{"compound": "InAl₃P₄", "space_group": "P4̄3m", "system": "substitutional chromium on the aluminum site, alloy with an ordered atomic arrangement", "method": "r²SCAN", "Cr local moment for q = -1 (PAW sphere) [μ_B]": 3.20, "Cr local moment for q = -2 (PAW sphere) [μ_B]": 3.49}